DFT results

We ran r2SCAN+rVV10 on the reaction O-H* + AlMe2Cl → O-AlMeCl* + CH4 (first ligand exchange) on hydroxylated m-ZrO2(001) with 7.5 bridging OH groups per nm² (A = 1.07 nm² per surface cell) and found that its Bader net atomic charge on the reacting H atom, transition state is 0.39 e, its Bader net atomic charge on the reacting Al atom, transition state is 2.46 e and its Bader net atomic charge on the reacting C atom, transition state is -0.60 e.

We ran r2SCAN+rVV10 on the etch step *PH2 + *PH → *P + PH3(g) (PH3 forming from PH2 and a neighbouring PH; once the site has reacted with 3 HF) on bare InP(110) (1.47 nm² cell) (remark: the saddle covers only a later part of the step) and found that its QTAIM charge of the reacting H atom in the transition state is 0.08 e.

When the reaction C5H5* + H* → CpH (ligand's removal by adsorbed hydrogen; following CpH → C5H5* + H*) on Ir(111) surface, no adsorbates or surface termination groups (A = 1.02 nm² per surface cell) is calculated with r2SCAN+rVV10, the Bader net atomic charge on the reacting H atom, transition state is 0.05 e.

We ran r2SCAN+rVV10 on the reaction N-H* + Hf(NMe2)4 → N-Hf(NMe2)3* + HNMe2 (first ligand exchange) on β-Si3N4(0001) surface with 6.0 NH2/nm² and 6.0 NH/nm² (A = 1.50 nm² per surface cell) and found that its Bader net atomic charge on the reacting H atom, transition state is 0.48 e and its Bader net atomic charge on the reacting Hf atom, transition state is 2.44 e.

We ran r2SCAN+rVV10 on the reaction SiH2(g) + H* → SiH3* (insertion in a surface bond) at a surface Si atom on H-covered (11-20) surface of 4H-SiC (A = 1.07 nm² per surface cell) and found that its Bader net atomic charge on the reacting H atom, transition state is -0.78 e.

When the reaction O-H* + GaMe3 → O-GaMe2* + CH4 (GaMe3 = trimethylgallium) on amorphous SiO2 film surface with an areal OH density of 4.1/nm² (A = 1.45 nm² per cell) is calculated with r2SCAN+rVV10 (remark: one patch of a glass that a learned potential made; the slab has a lower form), the Bader net atomic charge of the reacting H at the saddle point is 0.48 e, the Bader net atomic charge of the reacting Ga at the saddle point is 1.42 e and the Bader net atomic charge of the reacting C at the saddle point is -0.49 e.

We ran r2SCAN+rVV10 on the reaction O-H* + butanal → O-(butanal·H)* on amorphous WO3 with 4.1 OH per nm² (a model of tungsten's native oxide) (1.46 nm² cell) (remark: one patch of a glass that a learned potential made) and found that its Bader net atomic charge of the reacting H at the saddle point is 0.66 e and its Bader net atomic charge of the reacting C at the saddle point is 0.95 e.

We ran r2SCAN+rVV10 on the reaction O-H* + Si(nBu)(OH)3 → O-Si(nBu)(OH)2* + H2O (Si(nBu)(OH)3 = butyltrihydroxysilane) on amorphous Al2O3 film surface with an areal OH density of 7.2/nm² (A = 1.11 nm² per cell) (remark: one patch of a glass that a learned potential made; the saddle covers only part of the step; the slab has a lower form) and found that its Bader net atomic charge of the reacting H at the saddle point is 0.64 e and its Bader net atomic charge of the reacting Si at the saddle point is 3.22 e.

We ran r2SCAN+rVV10 on the reaction C5H13O3Si* + H2O → C5H14O3Si + OH* at a full inhibitor layer of trimethoxy(propyl)silane (bound by Si(nPr)(OMe)3 + H* → SiC5H13O2* + CH4O; 2.5 per nm²) on amorphous HfO2 film surface with an areal OH density of 6.7/nm² (A = 1.19 nm² per cell) (remark: one patch of a glass that a learned potential made) and found that its Bader net atomic charge of the reacting H at the saddle point is 0.64 e.

We ran r2SCAN+rVV10 on the reaction O-H* + O-Ti(OiPr)3* → (O)2Ti(OiPr)2* + iPrOH (later ligand exchange; following O-H* + Ti(OiPr)4 → O-Ti(OiPr)3* + iPrOH; the grafted Ti is bonded to one O and one OH of the surface) on anatase TiO2(001) ALD starting surface with 4.7 terminal hydroxyls (OH) per nm² (A = 1.28 nm² per surface cell) and found that its Bader net atomic charge on the reacting H atom, transition state is 0.64 e and its Bader net atomic charge on the reacting Ti atom, transition state is 2.30 e.

We ran r2SCAN+rVV10 on the reaction O-H* + MoOF4 → O-MoF4(OH)* on amorphous Ta2O5 with 4.7 OH per nm² (1.27 nm² cell) (remark: one patch of a glass that a learned potential made; other bonds change too; the slab has a lower form) and found that its Bader net atomic charge of the reacting H at the saddle point is 0.64 e and its Bader net atomic charge of the reacting Mo at the saddle point is 3.09 e.

We ran r2SCAN+rVV10 on the reaction N-H* + SiMe3(NMe2) → N-SiMe3* + HNMe2 (first ligand exchange) on TiN(111), with a full layer of NH in the places of the next N (A = 0.93 nm² per surface cell) and found that its Bader net atomic charge on the reacting H atom, transition state is 0.48 e and its Bader net atomic charge on the reacting Si atom, transition state is 2.91 e.